Computed values

[scalar-relativistic ωB97M-V] two-atom system of uncharged Tc and Sb in free space, lowest state found, head-on (180° c.m. scattering), c.m. energies (remark: not checked against measurements): distance of closest approach (at 1 eV) = 1.993 Å, distance of closest approach (at 3 eV) = 1.901 Å, distance of closest approach (at 10 eV) = 1.728 Å, distance of closest approach (at 30 eV) = 1.509 Å, distance of closest approach (at 100 eV) = 1.222 Å, distance of closest approach (at 300 eV) = 0.957 Å
[PBEsol on r2SCAN+rVV10 geometries] the 180° domain wall on (10-10) in wurtzite Ga0.500Sc0.500N, the zigzag inversion boundary IDB*, one random arrangement of 216 sites (remark: not checked against measurements): wall energy = 158 mJ/m², mean barrier for the wall to move one step, held flat = 152 mJ/m²
[transition-state theory on r2SCAN+rVV10] amorphous Si3N4 surface with 4.3 NH2 nm⁻² and 4.3 NH nm⁻², reaction N-H* + Hf(OtBu)4 → N-Hf(OtBu)3* + tBuOH (Hf(OtBu)4 = tetrakis(tert-butoxo)hafnium) at a full inhibitor layer of acetic acid (bound by AcOH + NH2* → C2H3O2* + NH3; 4.3 per nm²), 1.16 nm² supercell, gas pressure 10 Pa (remark: not checked against measurements; crowded by its periodic images; from a constrained structure, not a true saddle; its edge-sharing tetrahedra may be unusually reactive; one patch of a glass that a learned potential made; the slab has a lower form; with estimated vibrations): Arrhenius activation energy of the reaction from the adsorbed state (250 °C) = 2.41 eV, log10 of the prefactor of the reaction from the adsorbed state in s⁻¹ (250 °C) = 10.0, log10 of the rate constant of the reaction from the adsorbed state in s⁻¹ (250 °C) = -13.2
[PBEsol + Landauer transport] Ag_Mo at the (112)[1-10] STGB in C11b MoSi2, 2.44 solute atoms/nm² (remark: the same calculation in r2SCAN missed its lab check on pure metals' clean boundaries; the functionals differ widely on the added resistance; may not be converged; sensitive to the cell, as the crystal has few channels): specific resistance added to the clean boundary's = -3.5 fΩ m², specific resistance = 10.2 fΩ m², mean electron reflection probability = 59.6 %, Landauer conductance per area = 0.05837 ×10¹⁵ S/m²
[optB88-vdW//rev-vdW-DF2] *CH3CH2CH2CH → *CH3CH2CH2C + *H on the N/Ti-terminated TiN(100) facet (remark: not checked against measurements): reaction energy (each species adsorbed separately) = 0.74 eV
[PBE0-D3(BJ)//ωB97X-D3(BJ)] gas-phase dissociative electron attachment e⁻ + RuCpCl → RuCp⁻ + Cl (remark: not checked against measurements; a ground state's spin is unsure): thermochemical threshold energy at 0 K = 4.33 eV
[r2SCAN-D4/SMD//B3LYP-D4 with no outer waters] aqueous-phase ligand substitution step [SnF2(OH)4]²⁻ + HF ⇄ [SnF3(OH)3]²⁻ + H2O (remark: not checked against measurements, and ωB97M-V/SMD's mean absolute error on binding constants is 8.1 log units): log10 of the equilibrium constant at 25 °C = 10.5
[r2SCAN+rVV10] amorphous hydrogenated silicon carbonitride (a-SiCN:H) containing 21 at.% hydrogen (Si46N32C26H28 model), one NH3 molecule, at the bottleneck of one cell, ring of 7 Si, 5 C and 2 N atoms, centered 1.05 Å from the nearest atom of the unperturbed glass, shortest contact H–H 1.61 Å (remark: the glass is a bond-switching model; for the intact gas, which may also react with the glass; one of the path's saddles is unconfirmed, so the barrier may be too low; a lower path may be missing): length of the hop over the barrier = 2.5 Å, largest net move of an atom of the glass in the hop over the barrier = 2.5 Å, barrier of that single hop from its shallower side (at coarser settings) = 0.58 eV, barrier of that single hop from its deeper side (at coarser settings) = 1.51 eV
[ωB97M-V//ωB97X-D3(BJ)] gaseous InCl3(NH3), name: amminetrichloroindium: In 5s share of the extra electron's orbital in the relaxed anion = 43 %, Cl 3p share of the extra electron's orbital in the relaxed anion = 34 %, In 5p share of the extra electron's orbital in the relaxed anion = 15 %, share of the extra electron's orbital in the relaxed anion that lies outside the free atoms' occupied shells = 5 %, root-mean-square radius of the extra electron's orbital in the relaxed anion = 2.2 Å
[r2SCAN+rVV10] anatase polymorph of TiO2 with substitution of 2 Ti by Sb and 2 O by N in every 8 formula units, Pmm2 symmetry, lowest in energy of the configurations tested, relaxed at zero stress, axes as in ideal anatase (a ≤ b) (remark: not checked against measurements; functionals disagree on whether it's polar; the cell is polar, so this may be a frozen ferroelectric's response; includes local shifts around the defects): ionic polarization from formal charges = 8.1 μC/cm²
[RPBE] C diffusion along the Σ5 (001) twist grain boundary in fcc Rh (remark: the same calculation in r2SCAN missed its lab check): activation energy including any defect formation (along [310]) = 1.12 eV
[binary-encounter-Bethe (BEB) theory on Hartree-Fock orbitals with an ωB97M-V threshold] gaseous Sn(OH)(Me-amd), name: (N,N'-dimethylacetamidinato)(hydroxo)tin (remark: not checked against measurements): peak total electron-impact ionization cross section = 19.3 Å², electron energy at the peak of the ionization cross section = 75 eV
[one-shot HSE06 on r2SCAN+rVV10 orbitals and geometries] a free-standing (-111) film of 10 cation layers cut from monoclinic (P21/c) ZrO2, bare (remark: this method missed its lab check; the k-mesh can miss a band edge): ionisation energy (from the bulk band edge, mean of both faces) = 7.91 eV
[r2SCAN+rVV10 with PBEsol's Born charges and ε∞] RP Ca3Ti2O7, (001) film at -2% biaxial strain, space group Cmc21, the ideal Ruddlesden-Popper cell's axes a ≤ b, single domain at 0 K and fixed strain (remark: this method missed its lab check; the cell is polar, so this may be a frozen ferroelectric's response): mean static permittivity = 59.9, static permittivity normal to the film = 29.3, static permittivity along a = 75.2, static permittivity along b = 75.2, static permittivity along c = 29.3
[HSE06 on r2SCAN geometries] amorphous oxide with a metal composition of In:Ga:Zn = 2:1:1, O atom (bonded to 3 In and 1 Ga at 1.88 to 2.45 Å), quenched, defect-free, sample ID 3 (remark: such values missed their lab check; a learned potential made the glass): quadrupole coupling C_Q of ¹⁷O = 2.81 MHz
[transition-state theory on ωB97M-V//PBE0-D3(BJ)] the gas-phase reaction Al(tBu)3 + HF → Al(tBu)2F + isobutane (remark: not checked against measurements; the reactants first form a complex; the barrier from the reactants' complex may be much higher): log10 of the rate per molecule in s⁻¹ under 100 Pa of the co-reactant (200 °C) = 5.8, log10 of the rate per molecule in s⁻¹ under 100 Pa of the co-reactant (300 °C) = 5.3, log10 of the rate per molecule in s⁻¹ under 100 Pa of the co-reactant (400 °C) = 4.9
[ωB97M-V//r2SCAN+rVV10] a-Ta2O5 with an OH site density of 4.7 sites/nm², reaction O-H* + HfCp2Cl2 → O-Hf(C5H5)Cl2* + CpH (HfCp2Cl2 = dichlorobis(cyclopentadienyl)hafnium), simulation cell cross-section 1.27 nm² (remark: r2SCAN+rVV10 missed its lab check on barriers; one patch of a glass that a learned potential made; the slab has a lower form): activation barrier (from the adsorbed state) = 1.41 eV, transition-state energy (relative to the separated reactants) = -0.18 eV
[B3LYP-D4/C-PCM] intermediate in the aqueous cleavage of the Si-O bond of Si(OSi(OH)3)F2-OSi(OH)3 (a cluster model of SiO2) by OH⁻, 3 further explicit waters, etchant at 1 mol/L, associative path; at this point: adduct: Si-O distance (bond to the leaving group) = 1.659 Å
[ωB97X-D3(BJ)] gaseous HfCp⁻, triplet, anion of: (cyclopentadienyl)hafnium (remark: more diffuse functions might bind the anion more): Hirshfeld charge on the Hf atom = -0.40 e, Hirshfeld charge on the cyclopentadienyl ligand = -0.60 e, Hirshfeld spin population on the Hf atom = 1.44, Hirshfeld spin population on the cyclopentadienyl ligand = 0.56
[r2SCAN+rVV10] bare cubic TaN(100), distorted, etch step CCl4(g) → CCl3 (on 2 Ta) + Cl (on 1 Ta), where the CCl3 is held only through its Cl, with no bond from its C to the surface (CCl4 breaking its C-Cl bond), 1.54 nm^2 surface supercell (remark: not checked against measurements; no saddle was found; the ideal slab's distortion is peculiar to this cell): activation barrier (from the start of the path) = 0.00 eV
[r2SCAN-D4/SMD//B3LYP-D4 with no outer waters] the aqueous conversion of [TiO(C4H6O6)(H2O)4]²⁺ (distorted octahedral, singlet, ligand bound by 1 carboxyl O, protonated at alcohol O ×2 and carboxyl O ×2) to [Ti(C4H5O6)(OH)(H2O)3]²⁺ (octahedral, singlet, ligand bound by 1 alcohol O and 1 carboxyl O, protonated at alcohol O and carboxyl O ×2), balanced by liquid water; ligand, in any protonation state: L-tartrate (remark: not checked against measurements): standard Gibbs energy change at 25 °C = -22.2 kJ/mol
[CCSD(T)//ωB97X-D3(BJ)] gas-phase dissociative ionization e⁻ + SH(NEtMe) → S(NEtMe) + H⁺ + 2 e⁻ (remark: not checked against measurements): thermochemical threshold energy at 0 K = 16.54 eV
[DFT (PBEsol)] rutile TiO2 with 1 Ti replaced by Ge in a supercell of 8 formula units, 0% biaxially strained (001) layer, C2/m symmetry, axes in the ideal rutile setting, a ≤ b (remark: the same calculation in r2SCAN+rVV10 missed its lab check; r2SCAN+rVV10 missed a lab check of how strain shifts anatase's soft mode; undoped rutile TiO2 comes out much too soft): soft-mode frequency along a = 67 cm-1, soft-mode frequency along b = 67 cm-1, soft-mode frequency along c = 96 cm-1, soft-mode share of the ionic permittivity along a = 0.34, soft-mode share of the ionic permittivity along b = 0.34, soft-mode share of the ionic permittivity along c = 0.57
[r2SCAN + T-matrix] magnesium oxide (MgO), selenium at the oxygen position (Se_{O}), neutral charge state (remark: not checked against measurements): resonant phonon-scattering frequency = 5.1 THz